DFT results

crystal  case  method  remark  result
clean (110) surface of tungsten  reaction Zr(NMe2)4 → C8H23N4Zr* + H* (by C-H scission; Zr(NMe2)4 = tetrakis(dimethylamido)zirconium) at a full inhibitor layer of butanethiol (bound by BuSH → C4H9S* + ½ H2; 6.1 per nm²), less one molecule per cell,, in-plane cell area 1.48 nm²  r2SCAN+rVV10  not checked against measurements; from a constrained structure, not a true saddle; the reference layer relaxed to a lower form  transition-state energy relative to the separated reactants 3.30 eV; energy barrier with respect to the adsorbed state 3.99 eV; change in transition-state energy due to the inhibitor (inhibited − uninhibited, most favorable site on each) 7.08 eV
clean (111) surface of copper  reaction HfCl4 → HfCl3* + Cl* at a full inhibitor layer of phenylphosphonic acid (bound by PhPO3H2 → PC6H6O3* + ½ H2; 4.7 per nm²), in-plane cell area 1.48 nm²  rev-vdW-DF2//r2SCAN+rVV10  not checked against measurements; the inhibitors move aside, over an unknown barrier; the top may be a constrained point on the way into the layer  transition-state energy relative to the separated reactants 3.22 eV; change in transition-state energy due to the inhibitor (inhibited − uninhibited, most favorable site on each) 3.85 eV
a-HfO2 slab with 6.7 surface OH per nm²  reaction Hf(NMe2)4 → HfC8H24N4(H)* (in which the surface's O-H bond parts, with what it took from the surface in brackets; Hf(NMe2)4 = tetrakis(dimethylamido)hafnium) at a full inhibitor layer of FC6H4NH2 (bound by FC6H4NH2 + OH* → C6H5NF* + H2O; 3.3 per nm²), in-plane cell area 1.19 nm²  HSE06-D3(BJ)//r2SCAN+rVV10  not checked against measurements; one patch of a glass that a learned potential made  transition-state energy relative to the separated reactants -0.36 eV; energy barrier with respect to the adsorbed state 0.50 eV; energy change of reaction from isolated reactants to adsorbed products -0.71 eV
clean (0001) surface of ruthenium  reaction Ru(tmm)(CO)3 → Ru(tmm)(CO)2* + CO* (Ru(tmm)(CO)3 = tricarbonyl(trimethylenemethane)ruthenium) at a full inhibitor layer of acetone (bound by acetone → C3H5O* + ½ H2; 4.4 per nm²), in-plane cell area 1.57 nm²  rev-vdW-DF2//r2SCAN+rVV10  not checked against measurements; the inhibitors move aside, over an unknown barrier; the top may be a constrained point on the way into the layer  transition-state energy relative to the separated reactants -0.01 eV; change in transition-state energy due to the inhibitor (inhibited − uninhibited, most favorable site on each) 3.32 eV
clean (100) surface of TiN  reaction [C4H11Si]* + Ru(tmm)(CO)3 → [C4H11Si]Ru(tmm)(CO)2* + CO (Ru(tmm)(CO)3 = tricarbonyl(trimethylenemethane)ruthenium) at a full inhibitor layer of butylsilane (bound by SiH3(nBu) → SiC4H11* + ½ H2; 5.6 per nm²), in-plane cell area 1.78 nm²  r2SCAN+rVV10  not checked against measurements; from a constrained structure, not a true saddle; other bonds change too  transition-state energy relative to the separated reactants 6.42 eV
SiOCH model surface of methylated a-SiO2 (2.8 Si-CH3/nm², 1.4 OH/nm²)  reaction [C2H3O2]* + Ru(acac)2(CO)2 → [C2H3O2]Ru(acac)2(CO)* + CO (Ru(acac)2(CO)2 = bis(acetylacetonato)dicarbonylruthenium) at a full inhibitor layer of acetic acid (bound by AcOH + OH* → C2H3O2* + H2O; 0.7 per nm²), in-plane cell area 1.45 nm²  optB88-vdW//r2SCAN+rVV10  not checked against measurements; one patch of a glass that a learned potential made; the slab may have a lower form  transition-state energy relative to the separated reactants 1.58 eV; energy change of reaction from isolated reactants to adsorbed products 0.44 eV; overall energy change of reaction from isolated reactants to isolated products 0.69 eV
amorphous Si3N4 with 4.3 NH2 and 4.3 NH per nm²  reaction N-[C6H12BO2]* + Hf(NMe2)4 → N-Hf(NMe2)3* + [C6H12BO2]NMe2 (Hf(NMe2)4 = tetrakis(dimethylamido)hafnium) at a full inhibitor layer of pinacolborane (bound by HBpin + H* → BC6H12O2* + H2; 1.7 per nm²), less one molecule per cell,, 1.16 nm² cell  ωB97M-V//r2SCAN+rVV10  not checked against measurements; its edge-sharing tetrahedra may be unusually reactive; one patch of a glass that a learned potential made; the slab has a lower form  transition-state energy relative to the separated reactants 0.82 eV; energy change of reaction from isolated reactants to adsorbed products 0.05 eV; overall energy change of reaction from isolated reactants to isolated products -0.65 eV
wz-CoO(0001) with 5.7 bridging OH nm⁻², as a model of the native oxide on cobalt  reaction HfCl4 → HfCl3* + Cl* at a full inhibitor layer of (dimethylamino)trimethylsilane (bound by SiMe3(NMe2) + H* → SiC3H9* + C2H7N; 2.8 per nm²), less one molecule per cell,, in-plane cell area 1.40 nm²  HSE06-D3(BJ)//r2SCAN+rVV10  not checked against measurements  transition-state energy relative to the separated reactants -3.40 eV; energy barrier with respect to the adsorbed state 0.19 eV; change in transition-state energy due to the inhibitor (inhibited − uninhibited, most favorable site on each) -0.43 eV; energy change of reaction from isolated reactants to adsorbed products -3.74 eV